DFT results

Q: What does r2SCAN give for Zn2SbMn3O8 (#166) (remark: not the ground state)?
A: The mean atomic volume is 11.6 A^3/atom.